First-principles data

- InScZnO4 (No. 160), Sn dopant on an In site, 1 in 4: r2SCAN+D3(BJ)-ATM (remark: doubtful) substitutional energy 1.37 eV
- germanium diselenide (No. 43), Ga dopant on a Ge site (site 1 of 2), 1 in 12: PBEsol substitutional energy 0.20 eV
- zirconium nitride chloride, Se dopant on a Cl site in a sheet, 1 in 8: PBEsol substitutional energy 2.90 eV
- CdI2-type platinum diselenide, S dopant on a Se site, 1 in 18: rev-vdW-DF2 (remark: doubtful: it includes the strain energy of another functional's geometry) substitutional energy -0.19 eV
- NbMoAl6 (No. 123), Ge dopant on an Al site (next to 8 Al and 4 Mo), 1 in 24: PBEsol (remark: doubtful: it includes the strain energy of another functional's geometry) substitutional energy 0.80 eV
- ordered Cd0.5Mg0.5S (No. 156), Al dopant on a Cd site, 1 in 9: PBE (remark: doubtful: it includes the strain energy of another functional's geometry) substitutional energy 0.25 eV
- ZrZnP (No. 157), As dopant on a P site (next to 3 Zn and 6 Zr), 1 in 9: SevenNet-l3i5 (machine-learned potential) substitutional energy 0.40 eV
- Hf2ZrSe6 (No. 12), Bi dopant on a Se site (next to 3 Hf), 1 in 36: PET-OMat-S+D3(BJ) (machine-learned potential) substitutional energy 2.77 eV
- ordered GaP0.5As0.5 (No. 5), Ge dopant on a P site (site 3 of 3), 1 in 9: LDA (remark: doubtful: it includes the strain energy of another functional's geometry) substitutional energy 1.31 eV
- HfZrS2Se2 (No. 164), As dopant on a Se site, 1 in 8: r2SCAN+D3(BJ) substitutional energy 2.34 eV
- ordered Hf0.5Ti0.5Si2 (No. 22), W dopant on a Hf site, 1 in 6: PBEsol (remark: doubtful: it includes the strain energy of another functional's geometry) substitutional energy 0.39 eV
- YAl2Ge2 (P-3m1), Si substituting for Ge, 1 in 12: PBEsol substitutional energy 0.11 eV
- AgAl3 (No. 65), In dopant on an Al site (next to 4 Ag and 8 Al), 1 in 24: PBEsol substitutional energy 0.44 eV
- tungsten diselenide, P dopant on a Se site in a sheet, 1 in 24: PET-OMAD-S (machine-learned potential) substitutional energy 0.77 eV
- ordered Si0.5Ge0.5 (No. 8), B dopant on a Si site (site 4 of 5), 1 in 15: rev-vdW-DF2 (remark: doubtful) substitutional energy 0.74 eV
- Cd3Zn3S5Te (No. 156), Al dopant on a Zn site (site 1 of 3), 1 in 9: PBE (remark: doubtful: it includes the strain energy of another functional's geometry) substitutional energy 0.40 eV